Computed values

Task: estimate the DFT-r2SCAN result for the indium gallium aluminum phosphide In2GaAlP4 [P3m1] (remark: without LO-TO splitting).
Answer: highest phonon wavenumber at q = 0 (without LO–TO splitting) 439 cm^-1

Task: estimate the DFT-r2SCAN result for Ge7Si3 [R3m] (+2.4% biaxial strain in (11-20), no Poisson relaxation) (remark: without LO-TO splitting).
Answer: highest phonon wavenumber at q = 0 (without LO–TO splitting) 443 cm^-1

Q: What does rev-vdW-DF2 give for intermetallic Ag2CuAl3 [Cmmm] (remark: without LO-TO splitting)?
A: The highest phonon wavenumber at q = 0 (without LO–TO splitting) is 276 cm^-1.

Task: estimate the DFT-r2SCAN result for Mg2OS [Pmmn] (remark: without LO-TO splitting).
Answer: highest phonon wavenumber at q = 0 (without LO–TO splitting) 620 cm^-1